DFT results

thorium oxytelluride (P4/nmm)
functional: r2SCAN+rVV10
heat of formation: -2.93 eV per atom